First-principles data

ordered Ga0.25Al0.75P (P-43m), Ag_Al, alloy with ordered site occupancies by HSE → shortest Ag–P bond length, q = -2 2.46 Å, Ag displacement from the ideal lattice site, charge state -2 0.01 Å